compound; system; functional; remark; result
amorphous WO3 with 4.1 OH per nm² (a model of tungsten's native oxide), carrying the product of O-H* + Ru(acac)3 → O-Ru(acac)2* + Hacac; H2 adsorbed, 1.46 nm² cell; r2SCAN+rVV10; "one patch of a glass that a learned potential made; the precursor's own reaction is doubtful"; "supercell dipole moment change due to adsorption, positive when the positive end points to the vacuum 0.07 e Å; vibrational zero-point term in the adsorption energy 0.06 eV; harmonic entropy change of adsorption, ΔS_ads(250 °C, 1 bar) -81 J/(mol K)"
TiN(111), with a full layer of F in the places of the next N; MoO2Cl2 adsorbed, 0.93 nm² cell; r2SCAN+rVV10; includes a rearrangement of the surface; "supercell dipole moment change due to adsorption, positive when the positive end points to the vacuum -0.68 e Å; adsorption-induced work function change 1.31 eV; vibrational zero-point term in the adsorption energy 0.03 eV; harmonic entropy change of adsorption, ΔS_ads(250 °C, 1 bar) -185 J/(mol K)"
pristine Mo(110); AlCl3 adsorbed, 1.12 nm² cell; r2SCAN+rVV10; -; "supercell dipole moment change due to adsorption, positive when the positive end points to the vacuum -0.24 e Å; adsorption-induced work function change 0.34 eV; vibrational zero-point term in the adsorption energy -0.01 eV; harmonic entropy change of adsorption, ΔS_ads(250 °C, 1 bar) -157 J/(mol K)"
W-terminated WC(0001), bare; MoO2Cl2 adsorbed, 0.88 nm² cell; r2SCAN+rVV10; "a bond of the adsorbed molecule is much longer than in the gas; a lower, reacted state exists; a structure isn't fully relaxed"; "supercell dipole moment change due to adsorption, positive when the positive end points to the vacuum 0.11 e Å; adsorption-induced work function change -0.24 eV; vibrational zero-point term in the adsorption energy 0.02 eV; harmonic entropy change of adsorption, ΔS_ads(250 °C, 1 bar) -196 J/(mol K)"
cobalt (0001) with 100% of its fcc hollows filled by adsorbed H; bis(ethylcyclopentadienyl)ruthenium adsorbed, 0.84 nm² cell; r2SCAN+rVV10; crowded by its periodic images; "supercell dipole moment change due to adsorption, positive when the positive end points to the vacuum 0.20 e Å; adsorption-induced work function change -0.42 eV; vibrational zero-point term in the adsorption energy -0.01 eV; harmonic entropy change of adsorption, ΔS_ads(250 °C, 1 bar) -175 J/(mol K)"
amorphous HfO2 with 6.7 OH per nm²; tris(acetylacetonato)ruthenium adsorbed, 2.39 nm² cell; r2SCAN+rVV10; one patch of a glass that a learned potential made; "supercell dipole moment change due to adsorption, positive when the positive end points to the vacuum 0.40 e Å; vibrational zero-point term in the adsorption energy 0.04 eV; harmonic entropy change of adsorption, ΔS_ads(250 °C, 1 bar) -251 J/(mol K)"
distorted cubic TaN(100), bare; bis(acetylacetonato)dioxomolybdenum adsorbed, 1.54 nm² cell; r2SCAN+rVV10; "a structure isn't fully relaxed; crowded by its periodic images; the adsorbed molecule has a nearly broken bond; the ideal slab's distortion is peculiar to this cell"; "supercell dipole moment change due to adsorption, positive when the positive end points to the vacuum -0.05 e Å; adsorption-induced work function change -0.11 eV; vibrational zero-point term in the adsorption energy 0.02 eV; harmonic entropy change of adsorption, ΔS_ads(250 °C, 1 bar) -302 J/(mol K)"
pristine Cu(111); "H2O adsorbed on a full inhibitor layer of thiophene (bound by thiophene → C4H3S* + ½ H2; 4.7 per nm²), 1.48 nm² cell"; r2SCAN+rVV10; "includes a rearrangement of the surface; the reference surface relaxed to a lower form"; "supercell dipole moment change due to adsorption, positive when the positive end points to the vacuum -0.34 e Å; adsorption-induced work function change 0.41 eV; vibrational zero-point term in the adsorption energy 0.07 eV; harmonic entropy change of adsorption, ΔS_ads(250 °C, 1 bar) -123 J/(mol K)"
bare C54-TiSi2(001); "H2O adsorbed on a full inhibitor layer of ethanol (bound by EtOH → C2H5O* + H*; 5.1 per nm²), 1.57 nm² cell"; r2SCAN+rVV10; "the reference surface relaxed to a lower form; the slab has a lower form"; "supercell dipole moment change due to adsorption, positive when the positive end points to the vacuum -0.23 e Å; adsorption-induced work function change 0.27 eV; vibrational zero-point term in the adsorption energy 0.09 eV; harmonic entropy change of adsorption, ΔS_ads(250 °C, 1 bar) -136 J/(mol K)"
bare NiAl(110); tricarbonyl(trimethylenemethane)ruthenium adsorbed, 0.92 nm² cell; r2SCAN+rVV10; the adsorbed molecule has a nearly broken bond; "supercell dipole moment change due to adsorption, positive when the positive end points to the vacuum 0.27 e Å; adsorption-induced work function change -0.51 eV; vibrational zero-point term in the adsorption energy -0.09 eV; harmonic entropy change of adsorption, ΔS_ads(250 °C, 1 bar) -220 J/(mol K)"
hydroxylated monoclinic ZrO2(-111), with 4.5 bridging OH per nm², carrying the product of O-H* + Ru(EtCp)(dmpd) → O-Ru(EtCp)* + Hdmpd; H2 adsorbed, 1.33 nm² cell; r2SCAN+rVV10; includes a rearrangement of the surface; "supercell dipole moment change due to adsorption, positive when the positive end points to the vacuum -0.11 e Å; vibrational zero-point term in the adsorption energy 0.10 eV; harmonic entropy change of adsorption, ΔS_ads(250 °C, 1 bar) -99 J/(mol K)"
bare NiSi(010), in the setting Pnma, whose b is the shortest axis; MoO2Cl2 adsorbed, 1.13 nm² cell; r2SCAN+rVV10; "a structure isn't fully relaxed; includes a rearrangement of the surface; the adsorbed molecule has a nearly broken bond; the slab has a lower form"; "supercell dipole moment change due to adsorption, positive when the positive end points to the vacuum -0.17 e Å; adsorption-induced work function change 0.27 eV; vibrational zero-point term in the adsorption energy 0.02 eV; harmonic entropy change of adsorption, ΔS_ads(250 °C, 1 bar) -188 J/(mol K)"